{"compound": "monoclinic ZrO2 (P21/c) alloyed with Zn and Mo at 6.25% and 6.25% of the metal sites, respectively", "system": "fully relaxed Zr28Zn2Mo2O64 supercell, one special quasi-random structure", "method": "DFT (LDA)", "remark": "not checked against measurements", "total energy difference with respect to the polar Pca2_1 polymorph [meV per formula unit]": -32.9}
{"compound": "antipolar o-ZrO2 (Pbca) doped with 3.12 cat.% La and with Cl on 1.56% of the anion sites", "system": "fully relaxed Zr31LaO63Cl supercell, one special quasi-random structure", "method": "DFT (r2SCAN)", "remark": "not checked against measurements", "total energy difference with respect to the polar Pca2_1 polymorph [meV per formula unit]": -11.7}
{"compound": "Cr-doped tetragonal (P42/nmc) HfO2 with Cr on 12.5% of cation sites and compensating vacancies on 3.12% of O sites", "system": "fully relaxed Hf28Cr4O62 supercell, one special quasi-random structure", "method": "DFT-PBEsol", "remark": "the same calculation in r2SCAN+rVV10 missed its lab check; the tetragonal cell is distorted, and is tetragonal only on average", "total energy difference with respect to the polar Pca2_1 polymorph [meV per formula unit]": 0.8}
{"compound": "monoclinic (P21/c) ZrO2 with Ge on 6.25% of the cation sites and Sn on 6.25% of the cation sites", "system": "stress-free, one quasi-random Zr28Ge2Sn2O64 cell", "method": "DFT (r2SCAN)", "remark": "not checked against measurements", "total energy difference with respect to the polar Pca2_1 polymorph [meV per formula unit]": -32.8}